Calculated properties

CsIO3 [R3m], -1.6% isotropic strain within the (0001) plane by r2SCAN (remark: doubtful: two programs disagree under PBEsol) -> hole mass (harmonic mean over directions) 0.893 m_e
Sc6Zn6SnGe2 [C2/m] by SevenNet-l3i5 (machine-learned potential) -> lowest optical phonon at the zone centre (negative if imaginary) 39.63 cm⁻¹
La4Ru4AlGa [C2], +2.4% isotropic strain within the (100) plane by HSE06 -> density of states within about 0.2 eV of the Fermi level 0.280 states/eV per atom, energy relative to the unstrained cell 7.926 meV/atom, mean in-plane stress, positive in tension 2.457 GPa
PbIn2O4 [Fd-3m], keeping the CaIn2O4 lattice by r2SCAN -> Poisson's ratio (Hill average) 0.444, longitudinal speed of sound in a polycrystal 4.923 km/s, transverse speed of sound in a polycrystal 1.564 km/s, elastic Debye temperature 218.0 K
LaIrGa5 [P4/mmm], on the lattice of LaCoGa5 by r2SCAN -> density of states within about 0.2 eV of the Fermi level 0.276 states/eV per atom
Ni7Al [Fm-3m] by optB86b-vdW -> formation energy -0.21 eV/atom
BiAsSe2Te [R-3m] by HSE06+D3 -> theoretical smallest direct gap 1.102 eV
CrRh3 [Pm-3m], +1.2% uniaxial strain along [111] by PBEsol+DMFT -> largest lasting moment of a d shell in the paramagnet 2.060 μB, largest instantaneous moment of a d shell 2.876 μB
HfMnCoPt [Pmmm] by r2SCAN -> density of states within about 0.2 eV of the Fermi level 0.420 states/eV per atom, mean Fermi velocity 4.321 10⁵ m/s, spin polarisation near the Fermi level -71.39 %, largest spin moment on one atom 3.612 μB
MnFe4Al3 [P4/mmm] by HSE06 (remark: doubtful: it relaxed to a cell whose proportions differ from the given one's by over 8%) -> theoretical band gap 0.00 eV
Ga2AlBN4 [Pm] by LDA -> hole mass (harmonic mean over directions) 0.626 m_e
C6H4BCl3N2Te [C2/m] by r²SCAN+D3(BJ)+SOC -> electron effective mass 1.99 m_e
Ag5Te2Cl [C2/m], keeping the Ag5Se2Cl lattice by HSE06 -> electron effective mass 0.25 m_e
Sc5PdAl4 [P4/mmm] by PBEsol -> formation energy -0.56 eV/atom
hcp Cu, +4.5% isotropic strain within the (0001) plane by GFN1-xTB (tight binding) -> energy relative to the unstrained cell 15.63 meV/atom, mean in-plane stress, positive in tension 3.612 GPa
Ir12Co2Ni [I4/m], +1.6% biaxial strain in the (001) plane by MACE-MPA-0 (machine-learned potential) -> energy relative to the unstrained cell 11.86 meV/atom, mean in-plane stress, positive in tension 8.314 GPa
Ti6C5O [C2/m] by mBEEF -> density of states within about 0.4 eV of the Fermi level 0.261 states/eV per atom
Y4GaAlN6 [C2/m], keeping the Y4GaScN6 lattice by GW (G₀W₀@r²SCAN) -> theoretical band gap 1.70 eV
Sr2SH2 [P-3m1] by HSE06 -> volume 21.1 Å³/atom
Rb3SbF6 [R3], +2% isotropic strain within the (0001) plane by DSH -> theoretical band gap 8.43 eV
Al3NbMo4 [P4/mmm], -0.5% biaxial strain in the (100) plane by r2SCAN -> volume 15.6 Å³/atom
C2HCl5 [Pnma], under 0.5 GPa pressure by rVV10 -> electron effective mass 2.14 m_e
LuNi4Ga2Al [R-3m] by HSE06 -> theoretical band gap 0.00 eV
NbMn2Te6 [C2/m], -1.6% isotropic strain within the (010) plane by HSE06 -> density of states within about 0.2 eV of the Fermi level 0.464 states/eV per atom, spin polarisation near the Fermi level 25.95 %, largest spin moment on one atom 3.910 μB
Au2Ag4Sn3 [P-1] by PET-OMAD-S (machine-learned potential) -> bulk modulus 82 GPa
MoPSb [Cmc21], -1.6% isotropic strain within the (100) plane by r2SCAN -> lattice constant a 3.312 Å, lattice constant b 11.85 Å, lattice constant c 5.377 Å, density 7.827 g/cm³, mean distance to the nearest neighbour 2.494 Å, shortest distance from Sb to its first shell of neighbours 2.496 Å
FeCo3Pd3 [Cm] by EAM (force field) -> shear modulus (Hill average) 50.50 GPa, Young's modulus (Hill average) 138.8 GPa, Poisson's ratio (Hill average) 0.375, longitudinal speed of sound in a polycrystal 4.983 km/s, transverse speed of sound in a polycrystal 2.231 km/s, elastic Debye temperature 319.5 K
Al2VCr2N5 [R3m] by PBEsol (remark: doubtful: the average over energy may be far from the value at the Fermi level itself, and can even change the other way) -> density of states within about 0.2 eV of the Fermi level 0.269 states/eV per atom
TiSn3SSe7 [Pm], (001)-plane biaxial strain: -2.4%, cell clamped out of plane by r²SCAN+rVV10 -> density of states within about 0.4 eV of the Fermi level 0.244 states/eV per atom, energy relative to the unstrained cell 13.30 meV/atom, mean in-plane stress, positive in tension -3.696 GPa
CeNi3B2 [P6/mmm] by PET-OMat-S (machine-learned potential) -> elastic constant C44 85.09 GPa, Poisson's ratio (Hill average) 0.301, longitudinal speed of sound in a polycrystal 5.782 km/s, transverse speed of sound in a polycrystal 3.084 km/s, elastic Debye temperature 454.9 K
Ba2Au2Sn [C2/c] by PBEsol -> volume 28.8 Å³/atom
PtNi4In [P-6m2] by SevenNet-l3i5 (machine-learned potential) -> lowest optical phonon at the zone centre (negative if imaginary) -76.51 cm⁻¹